DFT results

Within r2SCAN+rVV10, Cs2Pb2O3 (I213, no. 199) is found to have a crystal density of 6.63 g/cm^3, an energy above the lowest-energy combination of other phases of -48 meV atom⁻¹ and a cohesion energy of 3.76 eV atom⁻¹. TiNb3Re4C2 (P4mm, no. 99) was studied in r²SCAN, where its average volume per atom equals 13.9 Å3/atom.